1. NbS3SeW in P3m1, No. 156: optB88-vdW density of states within about 0.2 eV of the Fermi level 0.457 states/eV per atom
2. NbSe4Sn, sheet, lattice parameters set to NbSnS4 values: RPBE density of states within about 0.2 eV of the Fermi level 0.446 states/eV per atom
3. SnTaTe4 in P2/m, No. 10: optB86b-vdW density of states within about 0.2 eV of the Fermi level 0.400 states/eV per atom
4. W2MoSi6 in Fmmm: GGA-PBE (remark: doubtful) density of states within about 0.2 eV of the Fermi level 0.085 states/eV per atom
5. Ba6FIn2N in Fm-3m, No. 225, -3.6% strain applied along the [001] axis: AM05 density of states within about 0.2 eV of the Fermi level 0.848 states/eV per atom
6. Fe2S3 in R-3c, No. 167: GGA-PBE (remark: doubtful) density of states within about 0.2 eV of the Fermi level 0.413 states/eV per atom
7. OZn in P4/nmm, No. 129: PBE+D3(BJ) (remark: doubtful) density of states within about 0.2 eV of the Fermi level 0.054 states/eV per atom
8. CeNi4Zr in F-43m, No. 216, uniaxial ε_[111] = +3%, ε_⊥ = 0: GGA-PBEsol density of states within about 0.2 eV of the Fermi level 1.536 states/eV per atom, energy relative to the unstrained cell 8.840 meV/atom, uniaxial stress, positive in tension 6.711 GPa
9. CsSSeTi in Pmm2, No. 25: r²SCAN density of states within about 0.2 eV of the Fermi level 0.267 states/eV per atom, mean Fermi velocity 1.133 10⁵ m/s, spin polarisation near the Fermi level 98.80 %, largest spin moment on one atom 0.783 μB
10. NbP in P63/mmc, No. 194: rSCAN (remark: doubtful) density of states within about 0.2 eV of the Fermi level 0.638 states/eV per atom
11. CNTi2 in R-3m, No. 166, at a pressure of 10 GPa: r2SCAN+rVV10 density of states within about 0.2 eV of the Fermi level 0.305 states/eV per atom, mean Fermi velocity 6.483 10⁵ m/s
12. HfS4Sn in P4/mmm, No. 123, at a pressure of 1 GPa: GGA-PBEsol density of states within about 0.2 eV of the Fermi level 0.524 states/eV per atom
13. AlBNSb in P3m1, No. 156: LDA density of states within about 0.2 eV of the Fermi level 0.259 states/eV per atom
14. AsLiRh2 in Fm-3m, No. 225, at a pressure of 12 GPa: r²SCAN density of states within about 0.2 eV of the Fermi level 0.482 states/eV per atom, mean Fermi velocity 3.240 10⁵ m/s
15. zinc-blende GeSn, +1% strain applied along the [111] axis: r²SCAN density of states within about 0.2 eV of the Fermi level 0.027 states/eV per atom
16. PtTi2V in Fm-3m, No. 225: GGA-PBEsol density of states within about 0.2 eV of the Fermi level 0.859 states/eV per atom, mean Fermi velocity 2.668 10⁵ m/s, spin polarisation near the Fermi level -58.72 %, shear modulus (Hill average) 70.36 GPa, Young's modulus (Hill average) 187.2 GPa, elastic constant C11 291.8 GPa